{"formula": "the reaction AlH3(N(CH3)3)* → AlH3* + N(CH3)3* on Al/Ni-terminated NiAl(110) precovered with 2.4 acac per nm²", "case": "1.64 nm² cell, acac: acetylacetonate", "xc": "r2SCAN+rVV10//rev-vdW-DF2", "remark": "the same calculation in rev-vdW-DF2 missed its lab check on clean surfaces' barriers; the clean surface's cell may differ in width; the clean surface's value is doubtful", "ΔEa,app (covered − clean), with gas-phase reference states [eV]": -0.14}
{"formula": "SiH₂Cl₂(ads) → SiH₂Cl(ads) + Cl(ads) on CoSi₂(111) (Si termination, Si precoverage 16.1 nm⁻²)", "case": "surface cell area 1.12 nm²", "xc": "RPBE//rev-vdW-DF2", "remark": "the clean surface was searched harder than the layer; it binds differently on the clean surface", "ΔEa,app (covered − clean), with gas-phase reference states [eV]": -0.02}
{"formula": "ALD surface step MoF₆* + H* → MoF₅* + HF* on Mo(321) with 10.8 nm⁻² of preadsorbed H", "case": "surface cell area 1.11 nm²", "xc": "RPBE//rev-vdW-DF2", "remark": "the barrier may be too low, as DFT didn't follow the whole path; only an estimate, as no saddle converged; the clean surface's value is doubtful", "ΔEa,app (covered − clean), with gas-phase reference states [eV]": 2.26}
{"formula": "the reaction CO2* → CO* + O* on Ru(10-15) precovered with 8.9 O per nm²", "case": "1.35 nm² cell", "xc": "optB88-vdW//rev-vdW-DF2", "remark": "the same calculation in rev-vdW-DF2 missed its lab check on clean surfaces' barriers; the barrier may be too high, as the path starts above the reactants' lowest state; the layer rearranges into a higher form than its reference, and a lower one may exist; the search may have missed a lower arrangement of the layer; it binds differently on the clean surface", "ΔEa,app (covered − clean), with gas-phase reference states [eV]": 1.21}
{"formula": "the reaction CH3C(O)O* → CH2C(O)O* + H* on Ir(111) precovered with 9.7 O per nm²", "case": "1.03 nm² cell", "xc": "r2SCAN+rVV10//rev-vdW-DF2", "remark": "the same calculation in rev-vdW-DF2 missed its lab check on clean surfaces' barriers; the barrier may be too high, as the path starts above the reactants' lowest state; the layer rearranges into a higher form than its reference, and a lower one may exist; the search may have missed a lower arrangement of the layer", "ΔEa,app (covered − clean), with gas-phase reference states [eV]": 1.54}
{"formula": "HCl* dissociation into Cl* and H* on CO-covered Rh(111) (CO coverage 7.9 nm⁻²)", "case": "surface cell area 1.01 nm²", "xc": "RPBE//rev-vdW-DF2", "remark": "the clean surface's value is doubtful", "ΔEa,app (covered − clean), with gas-phase reference states [eV]": 0.58}
{"formula": "reaction Cu(acac)2* → Cu(CH3C(O)CHC(CH2)O)(acac)* + H* on Al-terminated θ-CuAl2(001) precovered with 2.7 CH3CH(CH2)CH3 per nm²", "case": "1.83 nm² cell, acac: acetylacetonate", "xc": "r2SCAN+rVV10//rev-vdW-DF2", "remark": "the same calculation in rev-vdW-DF2 missed its lab check on clean surfaces' barriers; the surface itself rearranges; the search may have missed a lower arrangement of the layer; the clean surface was searched harder than the layer", "ΔEa,app (covered − clean), with gas-phase reference states [eV]": 0.13}
{"formula": "the reaction MoH2Cp2* → MoHCp2* + H* on Si-terminated tetragonal MoSi2(112) precovered with 15.7 Si per nm²", "case": "1.65 nm² cell", "xc": "optB88-vdW//rev-vdW-DF2", "remark": "the same calculation in rev-vdW-DF2 missed its lab check on clean surfaces' barriers; the barrier may be far too high, as the path may not begin at the reactant's lowest pose; the search may have missed a lower arrangement of the layer; the layer is metastable; the clean surface was searched harder than the layer; the clean surface's value is doubtful", "ΔEa,app (covered − clean), with gas-phase reference states [eV]": 0.28}
{"formula": "reaction Co(CH2CHCH2)(CO)3* → Co(CH2CHCH2)(CO)2* + CO* on Co/Si-terminated CoSi(100) precovered with 3.8 CO per nm²", "case": "surface cell area 1.56 nm²", "xc": "optB88-vdW//rev-vdW-DF2", "remark": "the same calculation in rev-vdW-DF2 missed its lab check on clean surfaces' barriers; the barrier may be too high, as the path starts above the reactants' lowest state; an earlier saddle may be higher; the clean surface's value is doubtful; the clean surface's cell may differ in width", "ΔEa,app (covered − clean), with gas-phase reference states [eV]": -0.04}
{"formula": "reaction Ni(CH2CHCH2)(Cp)* → Ni(Cp)* + CH2CHCH2* on Ni/Si-terminated NiSi(111) precovered with 2.6 Si per nm²", "case": "surface cell area 1.16 nm²", "xc": "rev-vdW-DF2", "remark": "this method missed its lab check on clean surfaces' barriers; the clean surface was searched harder than the layer", "ΔEa,app (covered − clean), with gas-phase reference states [eV]": 0.08}